Calculated properties

O monovacancy near the interface of ZnO(11-20) capped with amorphous Al2O3, depth 3.9 Å in ZnO from interface 2, 4 Zn nearest neighbours by TASK (remark: one site in one model; a metastable level in HSE06; the same calculation in HSE06 missed its lab check) → +2/+1 CTL relative to the ZnO VBM 0.87 eV, +1/0 CTL relative to the ZnO VBM 0.22 eV